At the PBEsol ΔSCF on r2SCAN+rVV10 geometries level, a surface Cu atom (bonded to 7 Cu, and to N of the adsorbate; 0.1 Å above the adsorbate-free surface's top heavy atom; one of 4 alike) beside the adsorbed product of the step N2H4 → NH2* + NH2* (N2H4 dissociates at its N-N bond) on uncovered (110) face of copper (adsorbed at an areal density of 0.93/nm²) (remark: the product may have lower forms) shows a core-level Cu 2p3/2 binding energy (from the Fermi level, calibrated to one measured line) of 932.33 eV and a core-level Cu 2p3/2 binding-energy shift (relative to the substrate's own line) of -0.48 eV.